At the r2SCAN+rVV10 level, SiMe3(NMe2) adsorbed on amorphous Al2O3 with 7.2 F per nm² (coverage 0.90 per nm², intact) (remark: not checked against measurements; one small patch, and a learned potential made the glass; the surface is metastable, as it has a lower form; a bond of the surface opens) shows an adsorption energy (negative if bound) of -1.91 eV.
At the r2SCAN+rVV10//rev-vdW-DF2 level, Co(EtCp)2 adsorbed on Al/Co-terminated CoAl(110) (remark: the same calculation in rev-vdW-DF2 missed its lab check on binding energies; the slab's lower magnetic state isn't used) shows a harmonic free energy of adsorption at 10 Pa (200 °C) of -0.29 eV, a harmonic free energy of adsorption at 10 Pa (300 °C) of 0.03 eV and a harmonic free energy of adsorption at 10 Pa (400 °C) of 0.34 eV.
According to r2SCAN+rVV10, wurtzite Al0.75Sc0.25N with La on 8.33% of the cation sites (stress-free, one quasi-random Al32Sc12La4N48 cell, uniform polarization reversal through the layered hexagonal structure) has a volume per cation site (at the transition state) of 23.07 Å³, a c/a ratio (at the transition state) of 1.258 and a calculated band gap (at the transition state) of 1.93 eV.
According to r2SCAN+rVV10, an O atom (bonded to 3 Al of the surface; one of 3 alike) of reacted O3 (split into 3 × O (on Al)) on adsorbate-free Al(111) (coverage 0.91 per nm²) (remark: other products may be lower) has a shortest bond length O-Al (to the surface) of 1.82 Å, a longest bond length O-Al (to the surface) of 1.83 Å and a height above the adsorbate-free surface's top heavy atom of 0.8 Å.
At the RPBE on r2SCAN geometries level, an excess Ag atom in non-crystalline Ta36Si14N50 (relaxed from the largest voids, mean over sites) (remark: the same calculation in r2SCAN missed its lab check; a learned potential made the glass; other atoms move most in some hops; some hops don't start from their lowest state; the glass settled further at some sites; single hops understate the barrier to diffusion) shows a barrier of the easiest single hop of 1.37 eV and a solution energy at the easiest hop's saddle (against bulk Ag) of 3.05 eV.
According to B3LYP-D4/C-PCM with no outer waters, aqueous-phase C8H6O4 (singlet, protonated at carboxyl O ×2; ligand, in any protonation state: phthalate) has a O-H bond length of the most positive H of 0.976 Å and a zero-point energy of 340.0 kJ/mol.
At the r2SCAN meta-GGA level, an O atom (bonded to 3 In; to 4 In without the defect; 3.54 Å from the defect) at interstitial H (charge -1; as a hydroxyl; nearest metals Zn at 2.5 Å, In at 2.7 Å, In at 2.7 Å, Ga at 2.9 Å and Ga at 3.6 Å) in a-InGaZnO4 at a low density of 4.75 g/cm³ (remark: such values missed their lab check; a learned potential made the glass; it may ionize in a larger cell; metals trap two of the electrons, and in HSE06 such forms are almost never as stable as charge +1) shows a quadrupole coupling C_Q of ¹⁷O of 3.86 MHz and a field-gradient asymmetry η of 0.29.
According to CCSD(T)//PBE0-D3(BJ), the gas-phase reaction AlCl → Al + Cl (remark: not checked against measurements) has a reaction enthalpy at 298 K of 496.8 kJ/mol.
At the optB88-vdW//rev-vdW-DF2 level, N2H4(ads) → 2 NH2(ads) on Ru(0001) with 11.8 preadsorbed O atoms per nm² (1.02 nm² cell) (remark: not checked against measurements) shows a reaction energy (each species adsorbed separately) of -0.78 eV.
According to HSE06 hybrid DFT, t-phase HfO2 (P42/nmc) with 18.8% Nd (cation-site basis) and 4.69% compensating O vacancies (O-site basis) (stress-free, one quasi-random Hf26Nd6O61 cell) (remark: not checked against measurements; the tetragonal cell is distorted, and is tetragonal only on average; nearer to cubic than to tetragonal) has a shortest edge of the pseudocubic cell of 5.162 Å, a middle edge of the pseudocubic cell of 5.172 Å and a longest edge of the pseudocubic cell of 5.192 Å.
According to PBE0-D3(BJ)//ωB97X-D3(BJ), H + Ga(CH3)3 → H2 + Ga(CH2)(CH3)2 (abstraction, gas phase) has a reaction enthalpy at 298 K of -11.9 kJ/mol.
According to r2SCAN+rVV10, t-phase HfO2 (P42/nmc) with 9.38% Cd (cation-site basis) and 4.69% compensating O vacancies (O-site basis) (stress-free, one quasi-random Hf29Cd3O61 cell) (remark: this method missed its lab check; the tetragonal cell is distorted, and is tetragonal only on average) has an energy relative to the polar Pca21 phase of -10.9 meV per formula unit.